Simulation summary

1. AlS2Si2V (P4mm): SevenNet-l3i5 (machine-learned potential) lowest optical phonon at the zone centre (negative if imaginary) 113.0 cm⁻¹
2. Ga2N3Sc (P3m1): PBEsol (remark: without LO-TO splitting) highest zone-center phonon 688 cm⁻¹
3. Ga2IN (P3m1): rVV10 formation energy -0.07 eV per atom
4. IrPdSi2 (Pmm2): r²SCAN density of states within about 0.2 eV of the Fermi level 0.293 states/eV per atom, mean Fermi velocity 5.600 10⁵ m/s
5. S3Se5Sn4 (Cm), (010)-plane biaxial strain: -3%: rev-vdW-DF2 computed smallest direct gap 0.353 eV
6. CdMg2O6Zn3 (P3m1): HSE06@PBE computed band gap 1.85 eV
7. H4KN2Rb (Pm): PBEsol (remark: doubtful) hole mass (harmonic mean over directions) 1.464 m_e
8. Ti2PtCu (P4/mmm): SevenNet-l3i5 (machine-learned potential) lowest optical phonon at the zone centre (negative if imaginary) 85.79 cm⁻¹
9. PdIrSi (P-62m): PBEsol density 12.93 g/cm³, mean distance to the nearest neighbour 2.413 Å, lattice constant a 6.273 Å, lattice constant c 3.693 Å, mean distance from the Ir site to its 4 nearest neighbours 2.410 Å
10. PrOCl (P4/nmm), +1.5% biaxial strain in the (001) plane: LDA magnetic moment 0.67 μB per atom
11. LiNa3S4 (P-6m2), -1% uniaxial strain parallel to [0001]: PBEsol (remark: doubtful) mean electronic relative permittivity 4.440
12. rock-salt SrTe (Fm-3m): PBE static dielectric constant 11.9
13. BiCoZr (F-43m), (110)-plane biaxial strain: +1.5%: GLLB-SC hole mass (harmonic mean over directions) 0.390 m_e
14. Hf3N5Zr2 (Immm), (100)-plane biaxial strain: +1%: r²SCAN volume 11.9 Å³ per atom
15. GaIn3P4 (P-43m): PBE formation energy -0.27 eV per atom
16. S2Se3Sn5 (C2/m): r²SCAN density 5.686 g/cm³, mean distance to the nearest neighbour 2.933 Å, lattice constant a 13.92 Å, lattice constant b 4.201 Å, lattice constant c 10.26 Å, β of the conventional cell 119.4 °